Simulation summary

Cr<sub>3</sub>Al (Fm-3m) was studied in r²SCAN, where its mean Bader basin volume (Cr) equals 14.1 Å³ and its mean Bader basin volume (Al) equals 11.8 Å³.

Within r²SCAN, Y<sub>4</sub>PdGa<sub>12</sub> (Im-3m) is found to have a nearest neighbours (Pd–Ga) of 2.55 Å, a nearest neighbours (Ga–Ga) of 2.76 Å and a nearest neighbours (Y–Ga) of 3.03 Å.